interstitial O in amorphous InGaZnO4, at a site where it rests at charge 0 as a peroxide ion, with O bonded to Ga at 1.86 Å, Ga at 2.25 Å, and O bonded to Zn at 1.92 Å by r2SCAN (remark: a learned potential made the glass; not checked against measurements, and a related check on crystals missed; a single hole may be bound too weakly; one site in one model; includes a lasting rearrangement of the glass) => transition level below conduction band (0/-1) 1.25 eV, transition level below conduction band (-1/-2) 0.91 eV, transition level above valence band (0/-1) 0.11 eV, transition level above valence band (-1/-2) 0.45 eV